Computed values

Q: What does DFT (r2SCAN) give for nickel nitride (Ni₈N) (Fm3̄m, cubic)?
A: The density of states within about 0.4 eV of the Fermi level is 1.179 states/eV per atom, the spin polarisation near the Fermi level is -52.67 % and the largest spin moment on one atom is 0.795 μB.

Q: What does r2SCAN+D3(BJ)-ATM give for zirconium niobium molybdenum silicide (ZrNbMo₂Si₂) (Pmn2₁, orthorhombic)?
A: The density of states within about 0.4 eV of the Fermi level is 0.555 states/eV per atom.

Q: What does DFT-LDA give for C15 TaV2 (Fd-3m)?
A: The density of states within about 0.4 eV of the Fermi level is 1.214 states/eV per atom.

Task: estimate the DFT (r2SCAN) result for intermetallic AgCu₃Au₃In (P6̄m2, hexagonal) (1 + 1 superlattice) (remark: doubtful: the k-mesh, or the interpolation on it, may be too coarse).
Answer: density of states within about 0.4 eV of the Fermi level 0.249 states/eV per atom